DFT results

monoclinic MgFeCo2C in C2/m, no. 12 by r2SCAN -> volume per atom 11.3 Å^3/atom
cubic GaTaF6 in Fm-3m, no. 225 by r²SCAN + SOC -> r2SCAN-calculated gap including spin-orbit effects 4.41 eV